Computed values

(010)-oriented As2Sb2S3Te3 surface (C2/m), thickness t = 4.0 Å by DFT-PBE => average distance from each atom to its closest neighbor 2.469 angstrom, extent of the slab's atomic coordinates along the surface normal 4.133 angstrom, smallest interatomic separation 2.343 angstrom